Computed values

alpha-VIr; DFT-PBEsol; rigidity modulus: 128 GPa; elastic modulus (E): 336 GPa